Calculated properties

According to rev-vdW-DF2//r2SCAN+rVV10, the reaction O-Zr(C5H5)(NMe2)2* + H2O → O-Zr(C5H5)(NMe2)(OH)* + HNMe2 (co-reactant's ligand exchange; following O-H* + ZrCp(NMe2)3 → O-Zr(C5H5)(NMe2)2* + HNMe2; the grafted Zr is bonded to two O of the surface) on hydroxylated monoclinic ZrO2(-111), with 4.5 bridging OH per nm² (1.33 nm² cell) (remark: r2SCAN+rVV10 missed its lab check on barriers; a higher saddle may lie on the way; the barrier may be largely the molecule's release from another site) has a ΔE‡ (from the adsorbed state) of 1.62 eV, a ΔE$_{TS}$ with reactants at infinite separation as reference of 0.59 eV and a barrier for the back reaction of the adsorbed products of 0.82 eV.
According to RPBE//r2SCAN+rVV10, the etch step (*Si)2(*SiH)SiF + HF(g) + NH3(g) → (*Si)(*SiH)SiF2 + *SiH + NH3(g) (HF breaking the Si-Si back bond, with NH3 as the proton's relay) on Si(100)-(2×1) surface with every surface dimer terminated by one H per atom (1.18 nm² slab cell) (remark: r2SCAN+rVV10 missed its lab check on barriers) has a barrier height measured from the adsorbed state of 0.93 eV, a saddle-point energy relative to the separated reactants of 0.78 eV and an E$_{TS}$ − E$_{products}$(ads) of 0.91 eV.
At the harmonic transition-state theory on r2SCAN+rVV10//rev-vdW-DF2 level, the reaction Ir(MeCp)(cod)* → Ir(cyclo[C(CH2)CHCHCHCH])(cod)* + H* on Ir(111) precovered with 0.6 (MeCp) per nm² (1.61 nm² cell, cod: 1,5-cyclooctadiene) (remark: the same calculation in rev-vdW-DF2 missed its lab check on clean surfaces' barriers; may be too fast, as any rise to the separated fragments isn't counted) shows a log10 of the forward rate constant in s⁻¹ at 200 °C of 6.0, a log10 of the forward rate constant in s⁻¹ at 300 °C of 7.2 and a log10 of the forward rate constant in s⁻¹ at 400 °C of 8.0.
According to r2SCAN-D4//ωB97X-D3(BJ), Ni(CO)⁻ formation from gaseous Ni(CO)(PH$_3$) by electron-induced dipolar dissociation with loss of PH$_3$⁺ (remark: not checked against measurements) has a 0 K thermochemical threshold energy of 10.54 eV.
At the LAK ΔSCF on r2SCAN geometries level, an O atom (neighbours Ga at 1.81 Å (which has 4 O), Zn at 1.93 Å (4 O), In at 2.04 Å (5 O)) in amorphous InGaZnO4 of low density (5.24 g/cm³) (defect-free, quenched sample 5) (remark: not checked against measurements; a learned potential made the glass) shows an O 1s BE shift vs. mean O BE of the defect-free film of -0.53 eV.
At the collision-limit rate theory on CCSD(T)//ωB97X-D3(BJ) level, the gas-phase reaction HfF$_4$ + CH$_3$OH → Hf(CH$_3$O)F$_3$ + HF (remark: the same calculation in ωB97M-V missed its lab check on rates; no saddle was found, and the real rate may be far lower) shows a log10 of the upper-bound bimolecular rate constant in cm³/(molecule·s) at 100 °C (high-pressure limit) of -13.0, a log10 of the upper-bound bimolecular rate constant in cm³/(molecule·s) at 200 °C (high-pressure limit) of -12.3, a log10 of the upper-bound bimolecular rate constant in cm³/(molecule·s) at 300 °C (high-pressure limit) of -11.8 and a log10 of the upper-bound bimolecular rate constant in cm³/(molecule·s) at 400 °C (high-pressure limit) of -11.5.
At the r2SCAN+rVV10//rev-vdW-DF2 level, the reaction Ti(C2H5)CpCl2* → Ti(C2H4)CpCl2* + H* on Al-terminated Al3Ti(110) (remark: the same calculation in rev-vdW-DF2 missed its lab check; a bond is so stretched that an adsorbate may be little more than its pieces; may include the slab's own magnetism; the barrier may be too low, as DFT didn't follow the whole path; the barrier may be far too high, as the path may not begin at the reactant's lowest pose) shows an activation barrier relative to the adsorbed reactant of 0.91 eV.
At the r2SCAN+rVV10 level, Ca-substituted wurtzite Al$_{0.75}$Sc$_{0.25}$N, 18.8% on cation sites, with 6.25% of N sites vacant to compensate (no applied stress, one SQS realization with cell contents Al$_{27}$Sc$_{12}$Ca$_9$N$_{45}$) shows an effective number of nearest neighbors of N of 3.6 and a mean N bond length of 1.977 Å.
According to transition-state theory on r2SCAN+rVV10, the reaction HfI4 → HfI3* + I* on NH$_2$/NH-terminated amorphous Si$_3$N$_4$ (4.3 NH$_2$/nm², 4.3 NH/nm²) (A = 1.16 nm², P = 10 Pa) (remark: this method missed its lab check on sticking probabilities; includes a surface proton's move; its edge-sharing tetrahedra may be unusually reactive; one patch of a glass that a learned potential made; the saddle may be that of another motion; the slab has a lower form; with estimated vibrations) has a log10(ν / s⁻¹) of the reaction out of the adsorbed state at 250 °C of 11.8 and a common logarithm of the forward reaction rate coefficient (per second, from the adsorbed state) at 250 °C of -5.3.
According to r2SCAN ΔSCF on r2SCAN+rVV10 geometries, a C atom (bonded to 2 C and O, and to Si of the surface) of intact adsorbed acetylacetone (enol) on bare NiSi(010), in the setting Pnma, whose b is the shortest axis (coverage 0.89 per nm²) (remark: not checked against measurements; the thin slab distorts; the surface is metastable, as it has a lower form) has a core-level C 1s binding-energy shift (relative to C bonded to O and 2 C in gaseous Hacac, 1.25, 1.43 and 1.50 Å from its heavy neighbours, after adding the adsorbate-free surface's work function) of -2.04 eV, an initial-state part of the C 1s shift (relative to C bonded to O and 2 C in gaseous Hacac, 1.25, 1.43 and 1.50 Å from its heavy neighbours, after adding the adsorbate-free surface's work function) of 0.82 eV and a final-state (screening) part of the C 1s shift (relative to C bonded to O and 2 C in gaseous Hacac, 1.25, 1.43 and 1.50 Å from its heavy neighbours, after adding the adsorbate-free surface's work function) of -2.86 eV.
At the PBE0-D3(BJ)//ωB97X-D3(BJ) level, the gas-phase abstraction Cu(dmap)2 + H → Cu(CH3N(CH2)CH2CH(CH3)O)(dmap) + H2 (dmap: 1-dimethylamino-2-propoxide) (remark: the same calculation in ωB97M-V missed its lab check on activation energies; spin-contaminated) shows an activation enthalpy at 298 K relative to the separated reactants on the singlet surface of 10.8 kJ mol⁻¹.
At the scalar-relativistic CCSD(T) level, the Fe–Rb pair (neutral atoms, isolated) (zero of energy at infinitely separated atoms, lowest electronic state obtained) (remark: not checked against measurements) shows an interaction energy at a separation of 0.8 Å of 304.2 eV, an interaction energy at a separation of 0.9 Å of 180.4 eV, an interaction energy at a separation of 1 Å of 112.1 eV, an interaction energy at a separation of 1.1 Å of 71.05 eV, an interaction energy at a separation of 1.2 Å of 45.69 eV and an interaction energy at a separation of 1.3 Å of 29.73 eV.
According to HSE, an N atom (bonded to 4 Ga at 1.94 to 1.95 Å; 1.0 Å into the GaN from the interface at the N face (000-1) of GaN) in a stack of fully strained Al$_{0.25}$Ga$_{0.75}$N epilayer on GaN(0001) (remark: one small model of the interface; the alloy is an ordered stand-in) has an IAO partial charge on N in the ground state of -0.86 e.
According to optB88-vdW//rev-vdW-DF2, the reaction HI* → H* + I* on Sc/Si-terminated ScSi(010) (axes c < a < b) (remark: the same calculation in rev-vdW-DF2 missed its lab check; the saddle is mainly another motion than the bond's breaking) has an activation barrier relative to the adsorbed reactant of 0.10 eV and an apparent activation energy relative to the gas-phase reactant of -0.63 eV.
At the HSE level, O adatom on a freestanding GaS monolayer (remark: the same atoms are lower as another defect; such sites, shapes and spins missed their lab check) shows a total magnetic moment (spin only) in charge state +1 of 1 μ_B, a shortest O–S interatomic distance at charge +1 of 1.50 Å, a vertical height of O above the outermost atomic layer of the monolayer, charge state +1 of 1.32 Å, an O Bader charge, charge state +1 of -1.12 e, a total magnetic moment (spin only) in charge state 0 of 0.0 μ_B and a shortest O–S interatomic distance at charge 0 of 1.58 Å.
At the rev-vdW-DF2 level, adsorbed MoO$_2$Cl$_2$ on Mo(321) (remark: this method missed its lab check; some starts fell apart, so it may be short-lived) shows an adsorption energy (negative values indicate binding) of -6.17 eV and a reaction energy to form it from solid molybdenum and gaseous HCl, H$_2$O and H$_2$ of -6.67 eV.
According to one-shot HSE06 on r2SCAN+rVV10 orbitals and geometries, a vacuum-separated Hf$_{0.5}$Zr$_{0.5}$O$_2$ (111) slab containing 5 cation planes and constructed from the non-centrosymmetric orthorhombic structure (space group Pca2_1) (P$_s$ along c, interleaved Hf and Zr atomic layers, double-sided H$_2$O adsorption, 1 per side per 45 Å² cell) (remark: the same calculation in r2SCAN+rVV10 missed its lab check; includes the effect of the field from its faces' net charge) has an E$_{ads}$ per H$_2$O on the clean slab (negative if exothermic) of -1.453 eV.
At the optB88-vdW//r2SCAN+rVV10 level, MoCl5 adsorbed on a full inhibitor layer of trimethoxy(phenyl)silane (bound by SiPh(OMe)3 + H* → SiC8H11O2* + CH4O; 2.1 per nm²), less one molecule per cell, on amorphous SiO$_2$ surface with an OH density of 4.1 nm⁻² (in-plane cell area 1.45 nm²) (remark: not checked against measurements; one patch of a glass that a learned potential made; the reference layer relaxed to a lower form; the slab has a lower form) shows a molecular adsorption energy (negative if bound) of -1.34 eV.
According to r²SCAN, Co in hcp Ru at the symmetric tilt grain boundary with boundary plane (20$\bar{2}$1) and rotation axis [1$\bar{2}$10] (most open Ru substitutional site, solute coverage 1/0.72 nm⁻²) (remark: this method missed its lab check) has a solute segregation energy, referenced to a substitutional site in bulk Ru (negative values favour segregation) of -0.19 eV.
At the scalar-relativistic PBE0 level, the Se–Y pair (neutral atoms, isolated) (different orbitals for different spins, lowest state found) (remark: unlike r2SCAN's) shows a net number of unpaired spins at a separation of 1.5 Å of 1.
At the HSE06+rVV10 on r2SCAN+rVV10 geometries level, single Al atom on suspended single-layer 1H-MoTe$_2$ with one V_Te in the top face (remark: not checked against measurements) shows a through-layer migration barrier for an atom landing on the upper face, relative to its landing site of 3.51 eV and a crossing barrier from the lower face to the upper face, with the landed adatom as initial state of 1.39 eV.
According to rev-vdW-DF2, loss of one H atom from adsorbed (CH$_3$)$_3$CN to the surface, forming CH$_3$C(CH$_2$)(CH$_3$)N* and H*, on Si-terminated Mo$_5$Si$_3$(110) (remark: not checked against measurements) has a surface reaction energy ΔE, each adsorbate in its own cell of 0.05 eV.
According to ωB97M(2)//PBE0-D3(BJ), the gas-phase reaction Si2H6 → SiH(SiH3) + H2 (remark: the same calculation in ωB97M-V missed its lab check; the saddle lies below the separated products) has an enthalpy of activation, ΔH‡, at T = 298 K for one step of 217.2 kJ mol⁻¹.
At the harmonic transition-state theory on rev-vdW-DF2 level, loss of one F atom from adsorbed SiH$_2$F to the surface, forming SiH$_2$* and F*, on Si-terminated CoSi$_2$(111) (remark: this method missed its lab check on barriers) shows a log10 of the forward rate constant in s⁻¹ at 200 °C of 8.2, a log10 of the forward rate constant in s⁻¹ at 300 °C of 8.9, a log10 of the forward rate constant in s⁻¹ at 400 °C of 9.4 and a log10 k$_b$ (s⁻¹ per site, unit coverages) at 300 °C of 9.8.